First-principles data

Compound	Space group	Functional	Result	measured
Sr3SbP	#62	r²SCAN+rVV10 shifted to the HSE06 gap	refractive index in the long-wavelength limit 2.72; electronic dielectric constant 7.39; optical constant n at 589 nm 3.50; static electronic birefringence 0.068; Δn at 589 nm 0.230; photon energy at which the direct absorption coefficient reaches 1 μm⁻¹ 1.77 eV	-
Mg30FeVO32	#123	hybrid DFT (HSE06)	computed E_gap 3.18 eV	-
S	#20	r²SCAN+rVV10	formation energy 0.03 eV atom⁻¹	S (monoclinic, P21/c): formation enthalpy = 0.297 kJ/mol (298 K, relative to rhombic sulfur)
MgHfCoRh	#216	DFT (r2SCAN)	DOS at E_F with SOC 0.36 per eV per atom; E_coh (SOC) 4.91 eV atom⁻¹	-